Calculated properties

K₅Te₃ [I4/m] by r2SCAN and r2SCAN+rVV10 -> electronic permittivity 4.27, ionic permittivity 3.89, refractive index 2.07, birefringence 0.308, reflectance below the gap 0.121, electronic polarisability 36.9 Å³ per formula unit
PbAl₂S₄ [Cccm] by DFT-HSE06 -> electronic permittivity 5.79, refractive index 2.41, birefringence 0.135, reflectance below the gap 0.170, electronic polarisability 24.0 Å³ per formula unit
Sr₂Zn₂Sb₂O [P6₃/mmc] by DFT-r2SCAN -> electronic permittivity 9.81, ionic permittivity 7.65, refractive index 3.13, birefringence 0.666, reflectance below the gap 0.266, electronic polarisability 30.2 Å³ per formula unit
Sr₃P₃N₇ [P2/c] by DFT-HSE06 -> electronic permittivity 4.10, refractive index 2.03, birefringence 0.070, reflectance below the gap 0.115, electronic polarisability 21.3 Å³ per formula unit